Relaxed structures from a DFT study of CoCp2 adsorbed on hydroxylated wurtzite ZnO(0001), with 5.6 bridging OH per nm²

They can include metastable forms and reference structures, such as a clean host or a free molecule. Learned potentials proposed many of the starting structures, and made any amorphous part.

A slab (C10CoH22O54Zn48, net moment 1 μB), relaxed in r2SCAN+rVV10 with the first 54 atoms held:
135
Lattice="11.174 0 0 -5.587 9.677 0 0 0 33" pbc="T T F"
H 0.863 1.576 5
H 6.45 1.576 5
H 0.863 4.802 5
H 6.45 4.801 5
H 0.863 8.027 5
H 6.45 8.027 5
O 0.86 1.577 5.964
O 6.447 1.577 5.964
O 3.672 3.197 5.997
O 9.259 3.197 5.997
O 0.86 4.803 5.964
O 6.447 4.803 5.964
O -1.915 6.423 5.997
O 3.672 6.423 5.997
O 0.86 8.028 5.964
O 6.447 8.029 5.964
O -1.915 9.648 5.997
O 3.672 9.649 5.997
Zn 4.475 1.585 6.592
Zn 10.062 1.585 6.592
Zn 1.898 3.19 6.626
Zn 7.486 3.19 6.626
Zn -1.112 4.81 6.592
Zn 4.475 4.81 6.592
Zn -3.688 6.416 6.626
Zn 1.899 6.416 6.626
Zn -1.112 8.036 6.592
Zn 4.475 8.036 6.592
Zn -3.688 9.642 6.626
Zn 1.898 9.642 6.626
O 4.606 1.587 8.586
O 10.193 1.587 8.586
O 1.752 3.179 8.559
O 7.339 3.179 8.559
O -0.981 4.812 8.586
O 4.606 4.812 8.586
O 1.752 6.405 8.559
O 7.339 6.405 8.559
O -0.981 8.038 8.586
O 4.606 8.038 8.586
O -3.836 9.63 8.559
O 1.752 9.63 8.559
Zn 3.638 3.2 9.166
Zn 9.225 3.2 9.166
Zn -1.949 6.425 9.166
Zn 3.638 6.425 9.166
Zn -1.949 9.651 9.166
Zn 3.638 9.651 9.166
Zn 0.864 1.565 9.272
Zn 6.451 1.565 9.272
Zn 0.864 4.791 9.272
Zn 6.451 4.79 9.272
Zn 0.864 8.016 9.272
Zn 6.451 8.016 9.272
O 3.579 3.188 11.124
O 9.166 3.193 11.127
O -2.008 6.424 11.125
O 3.58 6.418 11.126
O -2.005 9.645 11.128
O 3.584 9.644 11.129
O 0.887 1.573 11.23
O 6.474 1.573 11.232
O 0.889 4.8 11.229
O 6.477 4.799 11.229
O 0.887 8.025 11.231
O 6.474 8.026 11.23
Zn 4.557 1.58 11.68
Zn 10.145 1.583 11.675
Zn -1.031 4.81 11.665
Zn 4.557 4.802 11.664
Zn -1.031 8.032 11.68
Zn 4.558 8.028 11.674
Zn 1.779 3.186 11.959
Zn 7.366 3.186 11.961
Zn 1.779 6.412 11.96
Zn 7.366 6.413 11.96
Zn -3.807 9.638 11.958
Zn 1.781 9.638 11.957
O 4.537 1.58 13.607
O 10.124 1.591 13.603
O -1.056 4.821 13.586
O 4.532 4.792 13.585
O -1.05 8.034 13.607
O 4.537 8.02 13.602
O 1.793 3.186 13.967
O 7.383 3.182 13.974
O 1.797 6.417 13.971
O 7.38 6.416 13.968
O -3.789 9.64 13.967
O 1.808 9.637 13.968
Zn 3.708 3.191 14.313
Zn 9.306 3.212 14.296
Zn -1.879 6.423 14.312
Zn 3.719 6.399 14.295
Zn -1.874 9.646 14.309
Zn 3.73 9.644 14.287
Zn 0.677 1.579 14.572
Zn 6.264 1.571 14.567
Zn 0.668 4.807 14.568
Zn 6.254 4.797 14.57
Zn 0.677 8.03 14.566
Zn 6.263 8.025 14.573
O -0.315 3.227 15.691
O 5.257 3.204 15.703
O -0.325 6.418 15.7
O 5.271 6.389 15.69
O 5.286 9.645 15.69
O -0.3 9.651 15.698
H 8.51 1.628 16.43
H 2.904 8.001 16.424
H -0.503 3.295 16.631
H 5.126 3.306 16.649
H -0.45 6.335 16.649
H 5.082 6.33 16.631
H 5.062 9.646 16.626
H -0.412 9.664 16.652
C 8.447 1.653 17.51
C 2.842 7.973 17.504
H 6.235 1.685 17.857
H 0.631 7.964 17.853
H -0.579 1.681 18.134
H 4.99 7.922 18.128
C 7.23 1.694 18.276
C 1.626 7.941 18.271
C 9.55 1.706 18.404
C 3.945 7.904 18.397
Co 2.773 9.649 18.701
C 7.58 1.687 19.637
C 1.976 7.939 19.632
C 9.016 1.636 19.718
C 3.412 7.976 19.712
H 6.901 1.669 20.476
H 1.298 7.961 20.471
H 9.59 1.6 20.632
H 3.987 8.003 20.626

A slab (C10CoH22O54Zn48, net moment 1 μB), relaxed in r2SCAN+rVV10 with the first 54 atoms held:
135
Lattice="11.174 0 0 -5.587 9.677 0 0 0 33" pbc="T T F"
H 0.863 1.576 5
H 6.45 1.576 5
H 0.863 4.802 5
H 6.45 4.801 5
H 0.863 8.027 5
H 6.45 8.027 5
O 0.86 1.577 5.964
O 6.447 1.577 5.964
O 3.672 3.197 5.997
O 9.259 3.197 5.997
O 0.86 4.803 5.964
O 6.447 4.803 5.964
O -1.915 6.423 5.997
O 3.672 6.423 5.997
O 0.86 8.028 5.964
O 6.447 8.029 5.964
O -1.915 9.648 5.997
O 3.672 9.649 5.997
Zn 4.475 1.585 6.592
Zn 10.062 1.585 6.592
Zn 1.898 3.19 6.626
Zn 7.486 3.19 6.626
Zn -1.112 4.81 6.592
Zn 4.475 4.81 6.592
Zn -3.688 6.416 6.626
Zn 1.899 6.416 6.626
Zn -1.112 8.036 6.592
Zn 4.475 8.036 6.592
Zn -3.688 9.642 6.626
Zn 1.898 9.642 6.626
O 4.606 1.587 8.586
O 10.193 1.587 8.586
O 1.752 3.179 8.559
O 7.339 3.179 8.559
O -0.981 4.812 8.586
O 4.606 4.812 8.586
O 1.752 6.405 8.559
O 7.339 6.405 8.559
O -0.981 8.038 8.586
O 4.606 8.038 8.586
O -3.836 9.63 8.559
O 1.752 9.63 8.559
Zn 3.638 3.2 9.166
Zn 9.225 3.2 9.166
Zn -1.949 6.425 9.166
Zn 3.638 6.425 9.166
Zn -1.949 9.651 9.166
Zn 3.638 9.651 9.166
Zn 0.864 1.565 9.272
Zn 6.451 1.565 9.272
Zn 0.864 4.791 9.272
Zn 6.451 4.79 9.272
Zn 0.864 8.016 9.272
Zn 6.451 8.016 9.272
O 3.584 3.196 11.125
O 9.171 3.191 11.13
O -2.008 6.424 11.129
O 3.58 6.417 11.128
O -2.009 9.648 11.127
O 3.58 9.64 11.128
O 0.89 1.573 11.229
O 6.473 1.571 11.228
O 0.887 4.801 11.23
O 6.474 4.802 11.227
O 0.89 8.024 11.231
O 6.472 8.028 11.231
Zn 4.556 1.583 11.676
Zn 10.147 1.574 11.668
Zn -1.03 4.81 11.668
Zn 4.559 4.806 11.682
Zn -1.028 8.038 11.668
Zn 4.555 8.028 11.679
Zn 1.784 3.187 11.953
Zn 7.361 3.187 11.953
Zn 1.781 6.412 11.963
Zn 7.361 6.413 11.96
Zn -3.808 9.639 11.963
Zn 1.779 9.639 11.961
O 4.533 1.586 13.601
O 10.134 1.562 13.596
O -1.056 4.818 13.598
O 4.544 4.805 13.606
O 4.531 8.022 13.606
O -1.043 8.052 13.595
O 1.801 3.188 13.957
O 7.389 3.183 13.954
O 1.792 6.41 13.976
O 7.382 6.42 13.967
O -3.791 9.64 13.976
O 1.797 9.641 13.973
Zn 3.713 3.198 14.315
Zn 9.312 3.182 14.254
Zn -1.873 6.445 14.275
Zn 3.714 6.408 14.315
Zn 3.714 9.635 14.309
Zn -1.872 9.656 14.31
Zn 0.683 1.578 14.574
Zn 6.261 1.587 14.566
Zn 0.675 4.797 14.561
Zn 6.269 4.796 14.601
Zn 0.676 8.031 14.575
Zn 6.259 8.025 14.569
O -0.288 3.193 15.677
O 5.265 3.191 15.692
O -0.332 6.434 15.704
O 5.269 6.416 15.706
O 5.265 9.642 15.708
O -0.311 9.653 15.704
H -2.312 4.857 16.204
H -0.48 3.249 16.618
H 5.138 0.01 16.654
H 5.209 3.224 16.651
H 5.156 6.355 16.658
H -0.5 6.46 16.65
H 5.128 9.61 16.658
H 8.394 2.304 16.931
C 8.212 4.529 17.002
C 8.009 3.188 17.422
C 7.599 5.365 17.972
H -3.558 6.446 17.969
H 0.493 4.834 18.075
C 7.149 3.197 18.577
H -0.079 2.312 18.812
Co -2.194 4.18 18.936
C -0.085 4.539 18.938
C 6.891 4.538 18.912
H 6.809 2.325 19.114
C -0.41 3.209 19.315
H 6.32 4.887 19.758
C -0.787 5.398 19.824
H -0.8 6.477 19.781
C -1.196 3.248 20.52
C -1.426 4.599 20.837
H 9.602 2.39 21.055
H -2.012 4.975 21.66

A slab (C10CoH22O54Zn48, net moment 1 μB), relaxed in r2SCAN+rVV10 with the first 54 atoms held:
135
Lattice="11.174 0 0 -5.587 9.677 0 0 0 33" pbc="T T F"
H 0.863 1.576 5
H 6.45 1.576 5
H 0.863 4.802 5
H 6.45 4.801 5
H 0.863 8.027 5
H 6.45 8.027 5
O 0.86 1.577 5.964
O 6.447 1.577 5.964
O 3.672 3.197 5.997
O 9.259 3.197 5.997
O 0.86 4.803 5.964
O 6.447 4.803 5.964
O -1.915 6.423 5.997
O 3.672 6.423 5.997
O 0.86 8.028 5.964
O 6.447 8.029 5.964
O -1.915 9.648 5.997
O 3.672 9.649 5.997
Zn 4.475 1.585 6.592
Zn 10.062 1.585 6.592
Zn 1.898 3.19 6.626
Zn 7.486 3.19 6.626
Zn -1.112 4.81 6.592
Zn 4.475 4.81 6.592
Zn -3.688 6.416 6.626
Zn 1.899 6.416 6.626
Zn -1.112 8.036 6.592
Zn 4.475 8.036 6.592
Zn -3.688 9.642 6.626
Zn 1.898 9.642 6.626
O 4.606 1.587 8.586
O 10.193 1.587 8.586
O 1.752 3.179 8.559
O 7.339 3.179 8.559
O -0.981 4.812 8.586
O 4.606 4.812 8.586
O 1.752 6.405 8.559
O 7.339 6.405 8.559
O -0.981 8.038 8.586
O 4.606 8.038 8.586
O -3.836 9.63 8.559
O 1.752 9.63 8.559
Zn 3.638 3.2 9.166
Zn 9.225 3.2 9.166
Zn -1.949 6.425 9.166
Zn 3.638 6.425 9.166
Zn -1.949 9.651 9.166
Zn 3.638 9.651 9.166
Zn 0.864 1.565 9.272
Zn 6.451 1.565 9.272
Zn 0.864 4.791 9.272
Zn 6.451 4.79 9.272
Zn 0.864 8.016 9.272
Zn 6.451 8.016 9.272
O 3.579 3.188 11.127
O 9.166 3.196 11.127
O -2.005 6.42 11.126
O 3.582 6.414 11.13
O -2.006 9.64 11.127
O 3.581 9.647 11.129
O 0.89 1.573 11.23
O 6.472 1.577 11.23
O 0.885 4.795 11.229
O 6.477 4.799 11.229
O 0.888 8.025 11.227
O 6.473 8.025 11.231
Zn 4.555 1.575 11.679
Zn 10.147 1.586 11.666
Zn -1.032 4.808 11.677
Zn 4.56 4.798 11.667
Zn -1.028 8.03 11.682
Zn 4.555 8.031 11.67
Zn 1.78 3.186 11.962
Zn 7.366 3.186 11.962
Zn 1.773 6.412 11.956
Zn 7.369 6.412 11.957
Zn -3.805 9.637 11.96
Zn 1.773 9.638 11.957
O 4.531 1.568 13.605
O 10.134 1.599 13.594
O -1.055 4.812 13.603
O 4.548 4.782 13.595
O -1.042 8.029 13.605
O 4.526 8.032 13.601
O 1.798 3.187 13.973
O 7.385 3.187 13.973
O 1.799 6.405 13.96
O 7.384 6.414 13.965
O -3.793 9.635 13.97
O 1.796 9.646 13.962
Zn 3.715 3.179 14.31
Zn 9.302 3.202 14.309
Zn -1.875 6.425 14.316
Zn 3.72 6.393 14.261
Zn -1.874 9.631 14.316
Zn 3.717 9.668 14.264
Zn 0.679 1.577 14.575
Zn 6.26 1.569 14.568
Zn 0.673 4.807 14.566
Zn 6.269 4.799 14.575
Zn 0.683 8.025 14.604
Zn 6.259 8.024 14.56
O -0.312 3.2 15.704
O 5.273 3.183 15.705
O -0.324 6.418 15.698
O 5.28 6.408 15.688
O -0.32 9.64 15.702
O 5.27 9.656 15.694
H 3.338 8.034 16.115
H 5.095 6.451 16.631
H 5.09 9.647 16.639
H -0.45 3.232 16.654
H 5.136 3.154 16.655
H -0.403 6.476 16.655
H -0.409 9.582 16.657
C 2.656 7.966 16.949
H 2.494 5.768 17.285
H 7.966 0.421 17.537
C 2.262 6.773 17.608
C 2.202 9.052 17.743
H 6.145 8.074 17.997
C 1.438 7.126 18.735
C 1.396 8.53 18.815
Co 3.405 7.869 18.92
C 5.542 7.966 18.887
H 5.281 5.759 19.066
H 0.982 6.433 19.425
C 5.066 6.751 19.438
H 10.66 0.397 19.455
C 4.955 9.017 19.644
H 0.904 9.113 19.578
C 4.297 7.048 20.62
C 4.24 8.447 20.754
H 3.825 6.321 21.263
H 3.711 8.998 21.516

A slab (C10CoH22O54Zn48, net moment 1 μB), relaxed in r2SCAN+rVV10 with the first 54 atoms held:
135
Lattice="11.174 0 0 -5.587 9.677 0 0 0 33" pbc="T T F"
H 0.863 1.576 5
H 6.45 1.576 5
H 0.863 4.802 5
H 6.45 4.801 5
H 0.863 8.027 5
H 6.45 8.027 5
O 0.86 1.577 5.964
O 6.447 1.577 5.964
O 3.672 3.197 5.997
O 9.259 3.197 5.997
O 0.86 4.803 5.964
O 6.447 4.803 5.964
O -1.915 6.423 5.997
O 3.672 6.423 5.997
O 0.86 8.028 5.964
O 6.447 8.029 5.964
O -1.915 9.648 5.997
O 3.672 9.649 5.997
Zn 4.475 1.585 6.592
Zn 10.062 1.585 6.592
Zn 1.898 3.19 6.626
Zn 7.486 3.19 6.626
Zn -1.112 4.81 6.592
Zn 4.475 4.81 6.592
Zn -3.688 6.416 6.626
Zn 1.899 6.416 6.626
Zn -1.112 8.036 6.592
Zn 4.475 8.036 6.592
Zn -3.688 9.642 6.626
Zn 1.898 9.642 6.626
O 4.606 1.587 8.586
O 10.193 1.587 8.586
O 1.752 3.179 8.559
O 7.339 3.179 8.559
O -0.981 4.812 8.586
O 4.606 4.812 8.586
O 1.752 6.405 8.559
O 7.339 6.405 8.559
O -0.981 8.038 8.586
O 4.606 8.038 8.586
O -3.836 9.63 8.559
O 1.752 9.63 8.559
Zn 3.638 3.2 9.166
Zn 9.225 3.2 9.166
Zn -1.949 6.425 9.166
Zn 3.638 6.425 9.166
Zn -1.949 9.651 9.166
Zn 3.638 9.651 9.166
Zn 0.864 1.565 9.272
Zn 6.451 1.565 9.272
Zn 0.864 4.791 9.272
Zn 6.451 4.79 9.272
Zn 0.864 8.016 9.272
Zn 6.451 8.016 9.272
O 9.183 3.232 11.132
O -1.989 6.444 11.143
O 3.591 6.431 11.126
O 3.585 9.667 11.131
O 3.575 0.014 11.198
O 0.862 1.579 11.23
O 3.609 3.194 11.156
O 0.896 4.755 11.239
O 6.48 4.796 11.236
O 6.461 7.982 11.236
O 6.477 1.552 11.271
O 0.884 7.988 11.25
Zn 4.583 1.623 11.747
Zn 10.125 1.609 11.685
Zn -1.013 4.832 11.687
Zn 4.565 4.829 11.669
Zn -1.027 8.05 11.668
Zn 4.542 8.047 11.67
Zn 7.388 3.191 11.908
Zn 1.8 6.358 11.912
Zn 7.389 6.389 11.948
Zn -3.891 9.625 11.879
Zn 1.798 9.592 11.925
Zn 1.803 3.151 11.957
O 10.069 1.677 13.612
O -1.005 4.921 13.629
O 4.566 4.901 13.599
O 4.51 8.123 13.598
O -1.044 8.168 13.64
O 4.604 1.629 13.782
O 7.406 3.199 13.946
O 1.829 6.283 13.942
O -3.936 9.593 13.946
Zn 3.537 0.067 13.967
O 1.856 3.075 13.98
O 7.426 6.37 13.993
O 1.788 9.508 13.988
Zn -1.851 3.312 14.327
Zn 3.732 6.497 14.347
Zn 9.313 0.038 14.371
Zn 6.485 1.523 14.379
Zn 3.76 3.312 14.392
Zn -1.824 6.511 14.369
Zn 0.754 7.861 14.412
Zn 0.755 4.689 14.495
Zn 6.313 4.775 14.494
Zn 6.259 7.926 14.467
Zn 0.618 1.56 14.589
O -0.295 3.358 15.724
O -0.316 6.722 15.774
O 5.177 6.71 15.794
O 10.683 0.272 15.864
O 5.123 3.735 15.925
H -0.451 9.392 16.096
H 3.069 1.371 16.409
O 6.14 1.485 16.412
H 5.724 2.415 16.462
H 4.87 4.477 16.488
H 10.343 0.83 16.572
H -0.421 3.61 16.644
H -0.529 7.126 16.623
H -2.994 7.216 16.606
H 4.959 7.235 16.572
C 5.15 0.5 16.86
C 3.777 1.035 17.159
H -4.735 9.078 17.444
C -3.078 7.588 17.616
C -4.026 8.554 18.076
C -0.174 9.615 18.228
H 0.644 8.941 18.448
Co -2.139 9.203 18.441
C 3.725 1.459 18.525
H -1.468 6.492 18.715
C -2.291 7.192 18.733
H 3.008 2.135 18.968
C 4.767 0.756 19.207
C -3.848 8.716 19.482
C -2.771 7.883 19.889
H -4.403 9.39 20.115
H 4.984 0.802 20.264
H -2.366 7.804 20.885

A slab (C10CoH22O54Zn48, net moment 1 μB), relaxed in r2SCAN+rVV10 with the first 54 atoms held:
135
Lattice="11.174 0 0 -5.587 9.677 0 0 0 33" pbc="T T F"
H 0.863 1.576 5
H 6.45 1.576 5
H 0.863 4.802 5
H 6.45 4.801 5
H 0.863 8.027 5
H 6.45 8.027 5
O 0.86 1.577 5.964
O 6.447 1.577 5.964
O 3.672 3.197 5.997
O 9.259 3.197 5.997
O 0.86 4.803 5.964
O 6.447 4.803 5.964
O -1.915 6.423 5.997
O 3.672 6.423 5.997
O 0.86 8.028 5.964
O 6.447 8.029 5.964
O -1.915 9.648 5.997
O 3.672 9.649 5.997
Zn 4.475 1.585 6.592
Zn 10.062 1.585 6.592
Zn 1.898 3.19 6.626
Zn 7.486 3.19 6.626
Zn -1.112 4.81 6.592
Zn 4.475 4.81 6.592
Zn -3.688 6.416 6.626
Zn 1.899 6.416 6.626
Zn -1.112 8.036 6.592
Zn 4.475 8.036 6.592
Zn -3.688 9.642 6.626
Zn 1.898 9.642 6.626
O 4.606 1.587 8.586
O 10.193 1.587 8.586
O 1.752 3.179 8.559
O 7.339 3.179 8.559
O -0.981 4.812 8.586
O 4.606 4.812 8.586
O 1.752 6.405 8.559
O 7.339 6.405 8.559
O -0.981 8.038 8.586
O 4.606 8.038 8.586
O -3.836 9.63 8.559
O 1.752 9.63 8.559
Zn 3.638 3.2 9.166
Zn 9.225 3.2 9.166
Zn -1.949 6.425 9.166
Zn 3.638 6.425 9.166
Zn -1.949 9.651 9.166
Zn 3.638 9.651 9.166
Zn 0.864 1.565 9.272
Zn 6.451 1.565 9.272
Zn 0.864 4.791 9.272
Zn 6.451 4.79 9.272
Zn 0.864 8.016 9.272
Zn 6.451 8.016 9.272
O 3.603 0.02 11.143
O 3.606 3.143 11.143
O 9.178 3.211 11.131
O 3.612 6.371 11.129
O -1.975 6.463 11.126
O 3.586 9.628 11.134
O 0.84 1.572 11.206
O 6.478 1.574 11.247
O 0.88 4.78 11.213
O 6.464 4.838 11.235
O 0.882 7.992 11.236
O 6.465 8.047 11.213
Zn 10.122 1.58 11.71
Zn -1.029 4.832 11.678
Zn 4.551 4.752 11.73
Zn 4.557 8.007 11.676
Zn -1.035 8.085 11.716
Zn 4.588 1.58 11.841
Zn 1.779 3.157 11.912
Zn 7.367 3.213 11.912
Zn 1.805 6.368 11.908
Zn 7.393 6.459 11.908
Zn 1.776 9.617 11.925
Zn -3.81 9.665 11.92
O 10.019 1.583 13.641
O -1.06 4.913 13.603
O 4.517 7.931 13.601
O 4.55 4.64 13.675
O -1.034 8.194 13.654
O 4.696 1.581 13.808
O 1.723 0.019 13.881
O 1.725 3.121 13.869
O 7.375 3.324 13.912
O 1.848 6.283 13.913
O -3.734 6.547 13.908
O 1.775 9.519 13.938
Zn -1.878 3.278 14.285
Zn 3.756 6.301 14.334
Zn -1.828 6.542 14.336
Zn 3.7 9.567 14.286
Zn 3.602 0.043 14.435
Zn 3.596 3.107 14.446
Zn 6.357 4.951 14.388
Zn 0.763 7.881 14.39
Zn 0.696 4.734 14.517
Zn 6.271 8.086 14.532
Zn 0.621 1.573 14.589
Zn 6.487 1.593 14.573
O -0.337 3.29 15.648
O 5.23 9.557 15.646
O 5.354 6.273 15.671
O -0.25 6.602 15.682
H 8.421 1.574 16.032
O 3.652 0.143 16.387
O 3.56 2.953 16.396
C 7.424 1.652 16.472
H -0.456 3.42 16.593
H 5.232 6.077 16.605
H -0.403 6.842 16.601
H 5.104 9.468 16.594
H 4.572 0.267 16.672
H 4.471 2.947 16.735
H 7.293 3.872 16.82
C 6.979 2.872 17.1
H 1.487 9.198 17.096
C 6.865 0.573 17.249
Co 2.7 1.512 17.341
H -0.17 1.613 17.536
C 0.738 1.531 18.111
H -4.45 9.007 18.146
C 6.074 1.121 18.246
C 6.143 2.539 18.154
C 1.413 0.331 18.443
H 1.297 3.662 18.492
C 1.5 2.611 18.632
H 5.63 3.237 18.802
H 5.494 0.569 18.971
C 2.561 0.669 19.237
C 2.611 2.069 19.357
H -2.303 9.644 19.621
H 3.383 2.639 19.85

A slab (C10CoH22O54Zn48, net moment 1 μB), relaxed in r2SCAN+rVV10 with the first 54 atoms held:
135
Lattice="11.174 0 0 -5.587 9.677 0 0 0 33" pbc="T T F"
H 0.863 1.576 5
H 6.45 1.576 5
H 0.863 4.802 5
H 6.45 4.801 5
H 0.863 8.027 5
H 6.45 8.027 5
O 0.86 1.577 5.964
O 6.447 1.577 5.964
O 3.672 3.197 5.997
O 9.259 3.197 5.997
O 0.86 4.803 5.964
O 6.447 4.803 5.964
O -1.915 6.423 5.997
O 3.672 6.423 5.997
O 0.86 8.028 5.964
O 6.447 8.029 5.964
O -1.915 9.648 5.997
O 3.672 9.649 5.997
Zn 4.475 1.585 6.592
Zn 10.062 1.585 6.592
Zn 1.898 3.19 6.626
Zn 7.486 3.19 6.626
Zn -1.112 4.81 6.592
Zn 4.475 4.81 6.592
Zn -3.688 6.416 6.626
Zn 1.899 6.416 6.626
Zn -1.112 8.036 6.592
Zn 4.475 8.036 6.592
Zn -3.688 9.642 6.626
Zn 1.898 9.642 6.626
O 4.606 1.587 8.586
O 10.193 1.587 8.586
O 1.752 3.179 8.559
O 7.339 3.179 8.559
O -0.981 4.812 8.586
O 4.606 4.812 8.586
O 1.752 6.405 8.559
O 7.339 6.405 8.559
O -0.981 8.038 8.586
O 4.606 8.038 8.586
O -3.836 9.63 8.559
O 1.752 9.63 8.559
Zn 3.638 3.2 9.166
Zn 9.225 3.2 9.166
Zn -1.949 6.425 9.166
Zn 3.638 6.425 9.166
Zn -1.949 9.651 9.166
Zn 3.638 9.651 9.166
Zn 0.864 1.565 9.272
Zn 6.451 1.565 9.272
Zn 0.864 4.791 9.272
Zn 6.451 4.79 9.272
Zn 0.864 8.016 9.272
Zn 6.451 8.016 9.272
O 9.174 0 11.133
O 3.623 3.221 11.134
O 9.242 3.185 11.125
O 3.604 6.417 11.148
O -1.99 9.664 11.148
O 0.895 1.537 11.219
O 6.42 1.538 11.198
O 6.438 4.806 11.225
O 0.857 4.86 11.221
O -1.975 6.375 11.153
O 0.882 8.028 11.219
O 6.485 8.002 11.24
Zn -1.029 8.027 11.673
Zn 4.551 8.056 11.673
Zn 4.546 1.605 11.774
Zn 10.171 1.574 11.761
Zn 7.384 3.15 11.771
Zn 1.768 3.213 11.791
Zn -1.017 4.778 11.822
Zn 4.549 4.821 11.795
Zn 7.391 6.379 11.925
Zn -3.792 9.614 11.947
Zn 1.769 9.644 11.938
Zn 1.796 6.444 11.96
O -1.1 8.028 13.594
O 4.551 8.124 13.594
O -0.905 1.571 13.705
O 4.486 1.683 13.725
O 7.394 3.083 13.682
O 1.71 3.272 13.722
O -1.018 4.699 13.794
O 4.545 4.838 13.78
O 1.744 9.659 13.909
O 7.397 6.303 13.965
O 1.83 6.501 13.963
O -3.803 9.564 13.999
Zn 9.226 0.027 14.346
Zn -1.858 9.659 14.34
Zn 0.887 1.627 14.44
Zn 9.224 3.076 14.383
Zn 3.547 3.26 14.358
Zn 6.407 4.613 14.394
Zn -1.85 6.391 14.363
Zn 3.746 6.528 14.397
Zn 6.314 7.917 14.42
Zn 0.812 4.884 14.545
Zn 6.314 1.606 14.609
Zn 0.646 8.085 14.58
O -0.377 6.574 15.732
O -0.321 9.676 15.704
O 6.171 3.282 15.917
O 5.106 7.046 15.872
O 9.993 0.054 16.153
O 8.769 2.452 16.204
H 7.89 2.852 16.359
H 4.583 8.807 16.403
H 5.455 6.412 16.506
H 3.628 1.676 16.584
C 1.425 2.095 16.589
C 2.821 2.398 16.565
C 2.965 3.799 16.603
C 0.725 3.327 16.705
H 5.555 3.326 16.653
C 1.662 4.376 16.684
H 3.884 4.361 16.709
H -0.54 6.589 16.679
H -0.389 9.558 16.655
H 0.986 1.125 16.802
H -0.348 3.415 16.828
H 1.463 5.418 16.888
Co 8.863 0.941 17.369
H 1.439 8.523 17.837
H 6.2 1.413 18.104
C 1.972 9.33 18.319
C 7.128 0.993 18.462
H 3.923 8.371 18.855
C 3.295 9.251 18.867
C 8.171 1.728 19.125
H 8.151 2.787 19.338
C 9.236 0.841 19.415
H 10.17 1.093 19.891
